At the TASK level, SnZrSe₄ (tin zirconium selenide) (No. 82) (remark: doubtful) shows a harmonic average of the effective mass of holes over crystal directions of 1.015 m0.

At the r2SCAN level, Cs₂SrCaBr₆ (cesium strontium calcium bromide) (No. 225) shows a conduction-band effective mass of 0.36 m0.

According to WC, YCo₂Si₂ (yttrium cobalt silicide) (No. 139) has a heat of formation of -0.89 eV/atom.

According to SevenNet-l3i5 (machine-learned potential), Zr2TiSb (P4/mmm) has a VRH shear modulus G of 20.46 GPa, an aggregate Young's modulus Y (VRH) of 57.80 GPa, a C11 of 127.6 GPa, a C12 of 97.01 GPa, a C13 of 105.8 GPa and a C33 of 124.0 GPa.

According to r2SCAN, Sr₄TiSnO₈ (strontium titanium tin oxide) (No. 12) has an ε(0) of 24.8.

According to r2SCAN+SOC, ZnInAsTe (No. 160) has a volume per atom of 28.6 Å3/atom.

At the OFR2 level, Zr₃W₂AlC₂ (zirconium tungsten aluminum carbide) (No. 156) (remark: doubtful: it includes the strain energy of another functional's geometry) shows a heat of formation of -0.27 eV/atom.

According to GFN1-xTB (tight binding), Sn₃Si₇ (tin silicide) (No. 119) (-1% equibiaxial strain in (001)) has a volume per atom of 24.7 Å3/atom.

At the vdW-DF3-opt1 level, Sr₂ScAuO₆ (strontium scandium gold oxide) (No. 225) (remark: without LO-TO splitting) shows a highest optical phonon frequency at Γ of 791 1/cm.

According to PBEsol, V₂NbC₂ (vanadium niobium carbide) (No. 15) has a θ_D from the mean sound velocity of 670.4 K.

According to MS1, CaMgAgAuCd (C2221) has a heat of formation of -0.46 eV/atom.

At the PBEsol level, the W-Ni-Zn compound WNi₆Zn (No. 123) ((001) biaxial strain, ε_∥ = +2%, ε_⊥ = 0) shows a lowest optical-branch frequency at the BZ center (negative for an imaginary mode) of 129.1 1/cm.